DFT results

hexagonal YMg3Cu3 [P6_3/m] | r2SCAN | mean Y Bader volume: 16.2 Å^3 | mean Mg Bader volume: 9.0 Å^3 | mean Cu Bader volume: 28.7 Å^3